Computed values

With r2SCAN meta-GGA, we obtain for W₂FeB₂ in Immm, no. 71 (remark: the magnetic order is undecided) a largest site-resolved magnetic moment of 1.61 μ_B, a magnetization of 0.35 T, an absolute spin polarisation at the Fermi level of 16 % and an energy of the lowest non-ferromagnetic order relative to the ferromagnetic state of -2 meV per magnetic atom.
Calculations on Ac₅Ge₃ in P6₃/mcm, no. 193 with r²SCAN+rVV10 (remark: the magnetic order is undecided) yield a largest site-resolved magnetic moment of 0.07 μ_B, a magnetization of 0.03 T, an absolute spin polarisation at the Fermi level of 37 % and an energy of the lowest non-ferromagnetic order relative to the ferromagnetic state of 2 meV per magnetic atom.